When MgMnGa (P21/m) is calculated with r2SCAN meta-GGA, the electrons per atom (filled shells, Mn 3d) is 5.6, the band centre from the Fermi level (filled shells, Mn 3d) is -3.31 eV, the electrons per atom (filled shells, Ga 4s) is 1.5, the band centre from the Fermi level (filled shells, Ga 4s) is -6.67 eV, the electrons per atom (filled shells, Ga 4p) is 3.2 and the band centre from the Fermi level (filled shells, Ga 4p) is -2.83 eV.
When Al3 Cr1 Si2 Y3 (P-62m, no. 189) is calculated with r2SCAN meta-GGA, the electrons per atom (filled shells, Si 3p) is 3.0 and the band centre from the Fermi level (filled shells, Si 3p) is -2.99 eV.
When C₂H₇N₃O₃ (Pna2₁, no. 33) is calculated with r2SCAN+rVV10, the electrons per atom (filled shells, N 2p) is 3.5 and the band centre from the valence band top (filled shells, N 2p) is -6.79 eV.
When Sc2TiNiIr2Al3 (Amm2) is calculated with r2SCAN meta-GGA, the electrons per atom (filled shells, Ir 5d) is 8.0, the band centre from the Fermi level (filled shells, Ir 5d) is -3.04 eV, the electrons per atom (filled shells, Al 3p) is 2.4 and the band centre from the Fermi level (filled shells, Al 3p) is -3.12 eV.
We ran r2SCAN meta-GGA on Ca2Ag3Sn (Fmmm) and found that its electrons per atom (filled shells, Ag 4d) is 9.9, its band centre from the Fermi level (filled shells, Ag 4d) is -4.86 eV, its electrons per atom (filled shells, Sn 5s) is 1.7, its band centre from the Fermi level (filled shells, Sn 5s) is -7.30 eV, its electrons per atom (filled shells, Sn 5p) is 3.8 and its band centre from the Fermi level (filled shells, Sn 5p) is -2.05 eV.
When Cs5PtAu2 (Pbam) is calculated with r2SCAN meta-GGA, the electrons per atom (filled shells, Cs 5p) is 6.0, the band centre from the Fermi level (filled shells, Cs 5p) is -10.72 eV, the electrons per atom (filled shells, Pt 5d) is 9.7, the band centre from the Fermi level (filled shells, Pt 5d) is -1.97 eV, the electrons per atom (filled shells, Au 5d) is 9.9 and the band centre from the Fermi level (filled shells, Au 5d) is -4.31 eV.
When C3H11AlOSi (C2/c) is calculated with r2SCAN+rVV10, the electrons per atom (filled shells, Al 3p) is 1.3, the band centre from the valence band top (filled shells, Al 3p) is -2.29 eV, the electrons per atom (filled shells, H 1s) is 0.8, the band centre from the valence band top (filled shells, H 1s) is -3.81 eV, the electrons per atom (filled shells, Si 3p) is 1.6 and the band centre from the valence band top (filled shells, Si 3p) is -4.06 eV.
We ran r2SCAN+U on Cr2 Mn1 O8 Pb1 (C2/m, no. 12) and found that its electrons per atom (filled shells, Cr 3d) is 3.9, its band centre from the valence band top (filled shells, Cr 3d) is -4.81 eV, its electrons per atom (filled shells, O 2p) is 4.7 and its band centre from the valence band top (filled shells, O 2p) is -3.48 eV.
When Hg6As2ICl2 (P-1) is calculated with r2SCAN+rVV10, the electrons per atom (filled shells, I 5p) is 5.6, the band centre from the Fermi level (filled shells, I 5p) is -2.88 eV, the electrons per atom (filled shells, Cl 3p) is 5.7 and the band centre from the Fermi level (filled shells, Cl 3p) is -3.73 eV.
When Ba1 In1 Sn4 (F-43m, no. 216) is calculated with r2SCAN meta-GGA, the electrons per atom (filled shells, Sn 5s) is 1.6, the band centre from the Fermi level (filled shells, Sn 5s) is -6.83 eV, the electrons per atom (filled shells, Sn 5p) is 2.6 and the band centre from the Fermi level (filled shells, Sn 5p) is -2.94 eV.
When B1 Te1 Ti3 (P2₁/m, no. 11) is calculated with r2SCAN meta-GGA, the electrons per atom (filled shells, Ti 3d) is 3.1, the band centre from the Fermi level (filled shells, Ti 3d) is -1.58 eV, the electrons per atom (filled shells, B 2p) is 2.7, the band centre from the Fermi level (filled shells, B 2p) is -3.56 eV, the electrons per atom (filled shells, Te 5s) is 1.6 and the band centre from the Fermi level (filled shells, Te 5s) is -13.16 eV.
We ran r2SCAN meta-GGA on Cu4 Nb1 Ni15 (P4/mmm, no. 123) and found that its electrons per atom (filled shells, Nb 4d) is 4.4, its band centre from the Fermi level (filled shells, Nb 4d) is -3.57 eV, its electrons per atom (filled shells, Ni 3d) is 8.8, its band centre from the Fermi level (filled shells, Ni 3d) is -2.01 eV, its electrons per atom (filled shells, Cu 3d) is 9.7 and its band centre from the Fermi level (filled shells, Cu 3d) is -3.02 eV.